Simulation summary

| crystal | system | method | remark | ⁷³Ge isotropic HF parameter a [MHz] | ⁷³Ge axial hyperfine parameter b (defined by A∥ = a + 2b) [MHz] |
|---|---|---|---|---|---|
| alpha-Ge | Cu at a substitutional site, at the measured lattice, charge -1, spin 1, about C3v symmetry, nucleus: Ge with 1 Cu at 2.35 Å and 3 Ge at 2.44 to 2.46 Å, 2.35 Å from the atom with the most spin, mean of 3 alike | r2SCAN on HSE06 geometries | the ground state is unsure; probably depends on the cell's size; sensitive to the k-mesh; the isotropic part lacks core polarization | -27.5 | -4.10 |